PBEsol run on In3Ga3N4Sb2 (Cm, monoclinic) finished: average N-site bond length (4 nearest neighbors) = 2.089 Å
PBE run on Ga5AlNSb5 (Cm, monoclinic) finished: average N-site bond length (4 nearest neighbors) = 2.167 Å
PBE run on Ga3AlN2As2 (Cm, monoclinic) finished: average N-site bond length (4 nearest neighbors) = 2.098 Å
PBEsol run on ordered In0.75Ga0.25N (Cm, monoclinic) finished: average N-site bond length (4 nearest neighbors) = 2.109 Å